{"compound": "RbZn4P3", "space_group": "P4/mmm", "method": "HSE06", "calculated VBM–CBM gap [eV]": 0.99}
{"compound": "Y5Ni2Sb", "space_group": "I4/mcm", "method": "r2SCAN", "average volume per atom [Å³/atom]": 24.4}
{"compound": "Cs18Cu7O8Te5", "space_group": "P1", "method": "r2SCAN", "average volume per atom [Å³/atom]": 37.4}
{"compound": "TiNiB", "space_group": "Pnma", "method": "r2SCAN", "largest local moment [μB]": 0.15, "saturation magnetization [T]": 0.15, "magnitude of the spin polarisation of the Fermi-level density of states [%]": 4, "energy of the lowest non-ferromagnetic order relative to the ferromagnetic state [meV per magnetic atom]": 2}